Calculated properties

When P63/mmc MoSe2(0001) on Pnma LaGaO3(110) is calculated with r2SCAN+rVV10, the W_sep is 0.38 J m⁻², the closest atomic contact across the interface is 3.16 Å and the potential step due to the interface dipole is 0.04 eV.